## indium zinc oxide (amorphous, 1 In per 5 Zn), O atom (bonded to 4 Zn at 1.93 to 2.03 Å), defect-free, quenched sample 3
r²SCAN with semicore states results
remark: such values missed their lab check; a learned potential made the glass
oxygen-17 quadrupolar coupling C_Q: 2.98 MHz

## a-In–Ga–Zn–O with cation ratio In:Ga:Zn = 10:1:1, O atom (bonded to 2 In, 1 Ga and 1 Zn; 2.55 Å from the defect) at interstitial H (charge -1; as H on metal; nearest metals Zn at 1.9 Å, Ga at 2.0 Å, In at 2.1 Å, In at 3.1 Å and In at 3.1 Å)
r2SCAN results
remark: not checked against measurements; a learned potential made the glass; usually not the lowest form at this charge; without the cell's charged background, about 0.2 eV higher per unit of positive charge; with the core hole its sign may differ
initial-state O 1s binding energy relative to the average for oxygen in the defect-free film: 0.49 eV
defect-induced initial-state shift in the O 1s binding energy of the same atom: -0.18 eV

## cleavage of the Si–N bond of the silicon nitride cluster model SiF3-NHSiH3 by H3PO4 in aqueous solution, 2 further explicit waters, etchant at 1 mol/L, an alternative to the lowest path found, associative path
LC-ωPBE-D3(BJ)/SMD//B3LYP-D4 results
remark: this method missed its lab check; ωB97M-V's Si-N barriers are far below those from measured etch rates
Gibbs free energy barrier at 25 °C (largest rise from the reactants or any preceding minimum): 52.6 kJ mol⁻¹

## first transition state in the aqueous cleavage of the Si-H bond of SiH(GeH3)(OH)-H (a cluster model of SiGe) by OH⁻, 3 further explicit waters, etchant at 1 mol/L, associative path; at this point: Si-O forms
ωB97M-V/SMD//B3LYP-D4 results
Wiberg bond index of the Si–H bond to the leaving group: 0.87
q_IAO(central Si): 0.92 e
partial charge on the leaving hydrogen from intrinsic atomic orbital analysis: -0.21 e
WBI of the forming Si–O bond: 0.10